Simulation summary

| compound | symmetry | system | theory | remark | result |
|---|---|---|---|---|---|
| W3Mo5N8 | P-6m2 | -1.5% biaxial strain in the (0001) plane | r²SCAN | - | a 2.805 Å; lattice constant c 23.18 Å; theoretical density 12.02 g/cc; average distance from each atom to its closest neighbor 2.148 Å; min. Mo–1NN distance 2.125 Å; longest Mo–neighbour distance in the first coordination sphere 2.208 Å |
| Cd8Se3Te5 | Pm | under uniaxial strain of -3.6% in the [010] direction, other dimensions fixed | r²SCAN | - | ΔE vs. the undeformed cell 10.15 meV per atom; uniaxial stress (tension positive) -2.591 GPa |
| zinc-blende mercury(II) selenide | - | (111)-plane biaxial strain: +2.4%, cell clamped out of plane | PET-MAD-S 1.6 (machine-learned potential) | - | ΔE vs. the undeformed cell 10.85 meV per atom; mean biaxial stress (tension positive) 2.324 GPa |
| Ag2CdVF7 | Imma | - | PBE+U | - | magnetic moment 0.18 μB/atom |
| PbZnS2 | R-3m | external pressure of 6 GPa | PW91 | - | volume 19.8 Å^3/atom |
| Sn2Ge2C | Cm | - | PET-OMAD-S (machine-learned potential) | - | volume 21.4 Å^3/atom |
| calcium zirconium trioxide (CaZrO3) | Cm | biaxial ε_∥ = -0.8%, (010) plane | GGA-PBE | - | ΔE vs. the undeformed cell 1.052 meV per atom; mean biaxial stress (tension positive) -1.212 GPa |
| In3GaSb4 | P-43m | - | LDA | - | minimum optical phonon frequency ω_min at the Γ point (imaginary modes negative) 38.98 cm-1 |
| cubic LaAlO3 | Pm-3m | - | MACE-MPA-0 (machine-learned potential) | without LO-TO splitting | top zone-centre optical mode 623 cm-1 |
| WReS2Se2 | P3m1 | - | PBE+D3(BJ) | - | density of states N(E) averaged over approximately E_F ± 0.2 eV 0.480 states/eV per atom |
| ScAlN2 | I41/amd | external pressure of 9 GPa | GGA-PBE | - | a 4.333 Å; lattice constant c 8.323 Å; theoretical density 4.249 g/cc; average distance from each atom to its closest neighbor 2.026 Å |
| As2Sb2S3Te3 | Cm | - | GGA-PBEsol | - | electron effective mass m* 0.14 m_0 |